r²SCAN+rVV10 gives monoclinic C10H6Ag2N10O6 (space group C2/c, #15) a b-axis electron effective mass of 3.2 m0 and a me*[100] of 18 m0.

DFT (r2SCAN) gives graţianite (Bi2MnS4) a b-axis electron effective mass of 0.23 m0, a c-axis electron effective mass of 0.41 m0 and an electron effective mass perpendicular to the bc plane of 1.7 m0.

r²SCAN+rVV10 gives orthorhombic NaHgAuS2 (space group Pccm, #49) a c-axis electron effective mass of 0.36 m0, a b-axis electron effective mass of 0.38 m0 and a me*[100] of 1.1 m0.

r²SCAN+U predicts that orthorhombic MgCdCo2F8 (space group Cmmm, #65) has a b-axis electron effective mass of 0.54 m0, a c-axis electron effective mass of 0.55 m0 and a me*[100] of 0.56 m0.